Q: What does B3LYP-D4/C-PCM with 12 explicit outer waters give for V(C2O4)(H2O)4⁺ (aq) (octahedral, triplet, ligand bound by 2 carboxyl O; ligand, in any protonation state: oxalate)?
A: The mean coordination bond length ⟨V–O(carboxyl)⟩ is 2.003 angstrom, the mean V–O(water) bond distance is 2.041 angstrom, the H-bond count with outer waters (solute as donor) is 8 and the number of HOH···solute hydrogen bonds from the outer waters is 4.